Calculated properties

hydroxylated wurtzite ZnO(10-10) slab with surface densities of 3.0 terminal OH, 3.0 bridging OH and 3.0 H2O per nm², surface Zn atom (bonded to 4 O, and to 2 O of the adsorbate; 1.2 Å below the adsorbate-free surface's top heavy atom) beside reacted acetylacetone (enol) (split into C5H7O2 (on Zn) and H (on O)), 0.75 nm⁻² coverage | PBEsol ΔSCF on r2SCAN+rVV10 geometries (remark: other products may be lower) | Zn 2p3/2 CLS relative to the substrate component: 0.04 eV
a-InGaZnO4 (6.9 OH/nm²), surface Zn atom (bonded to 4 O; 2.6 Å below the adsorbate-free surface's top heavy atom) beside the adsorbed product of the step O-H* + O-ZrCl3* → (O)2ZrCl2* + HCl (earlier: ZrCl4 binds at O-H and loses Cl as HCl), 0.86 nm⁻² coverage | HSE06 ΔSCF on r2SCAN+rVV10 geometries (remark: its lab check passed, but had no case like this; one small patch, and a learned potential made the glass; the surface is metastable, as it has a lower form; the product may have lower forms) | Zn 2p3/2 CLS relative to the substrate component: 0.19 eV
Ru(0001), with a quarter layer of O in hcp hollows (2×2), Zn atom (in C2H5Zn; bonded to C, and to 3 Ru of the surface) of reacted ZnEt2 (split into C2H5Zn (on Ru) and C2H5 (on Ru)), coverage 0.57 per nm² | PBEsol ΔSCF on r2SCAN+rVV10 geometries (remark: not checked against measurements; other products may be lower) | work-function-corrected Zn 2p3/2 core-level shift relative to Zn bonded to 2 C in gaseous ZnEt2 (adsorbate-free surface Φ added): -1.95 eV